DFT results

Within hybrid DFT (HSE06), Se on Si's site in diamond cubic Si (Fd-3m) (charge +1, spin 1/2, about Td symmetry, nucleus: Si with 4 Si at 2.35 to 2.36 Å, 3.86 Å from the atom with the most spin, mean of 12 alike) (remark: the isotropic part lacks core polarization) is found to have an isotropic ²⁹Si hyperfine coupling a of -3.75 MHz and an axial ²⁹Si hyperfine coupling b (A∥ = a + 2b) of -0.46 MHz.

Fe at an interstitial site (Fe$_{i}$) in 4H-carborundum (4H polytype, charge +1, spin 3/2, about C3v symmetry, nucleus: Si with 4 C at 1.81 to 2.01 Å and 1 Fe at 2.15 Å, 2.15 Å from the atom with the most spin, mean of 3 alike) was studied in hybrid DFT (HSE06) (remark: the isotropic part lacks core polarization), where its isotropic ²⁹Si hyperfine coupling a equals 7.68 MHz and its axial ²⁹Si hyperfine coupling b (A∥ = a + 2b) equals -0.57 MHz.